DFT results

compound	method	remark	Ti_Rh–V_Rh pair migration barrier along [11̄0] [eV]	Ti_Rh–V_Rh pair migration barrier along [114̄] [eV]	Ti interstitial/interstitialcy migration energy, [11̄0] direction [eV]	Ti interstitial/interstitialcy migration energy, [114̄] direction [eV]
Ti diffusion along the Σ9 (221)[1-10] symmetric tilt grain boundary in fcc Rh	r2SCAN meta-GGA	this method missed its lab check	0.88	1.22	0.54	1.48